First-principles data

* Dy6MgSc2HfS14 in P2/m: r²SCAN+rVV10 density 5.22 g cm⁻³, energy above the convex hull of competing phases 80 meV/atom, D(E_F) 0.23 per eV per atom
* lithium superoxide in Cmc21: r2SCAN density 2.46 g cm⁻³, energy above the convex hull of competing phases 78 meV/atom, energy of cohesion 3.37 eV/atom, D(E_F) 0.25 per eV per atom
* Sc3Cu3Sb4 in I-43d: r2SCAN density 6.75 g cm⁻³, energy above the convex hull of competing phases 50 meV/atom, energy of cohesion 4.02 eV/atom
* GdMnCu4 in Cmmm: r2SCAN density 8.39 g cm⁻³, energy above the convex hull of competing phases 9 meV/atom, energy of cohesion 3.96 eV/atom, D(E_F) 0.49 per eV per atom